ordered CdSe$_{0.5}$Te$_{0.5}$(100) surface in P4/nmm, no. 129, 6.2 Å thick layer by HSE (remark: doubtful: it includes the strain energy of another functional's geometry) -> γ$_{surf}$ 0.48 J/m2
SnSi$_3$CGe$_3$(11$\bar{2}$0) surface in R3m, no. 160, 9.6 Å thick layer by PET-OMat-S (machine-learned potential) -> γ$_{surf}$ 1.06 J/m2